First-principles data

Experiment gives unstrained AlFe3 (Fm-3m) a band gap of 0 eV (metallic, no gap).
Task: estimate the PBEsol+SOC result for D03 AlFe3 (-3.6% uniaxial strain along [111], other dimensions held).
Answer: calculated bandgap energy 0.0 eV

Q: What does DFT (PBEsol) give for tetragonal ordered TiIn0.8Ga0.2 (space group P4/mmm, no. 123)?
A: The calculated bandgap energy is 0.0 eV.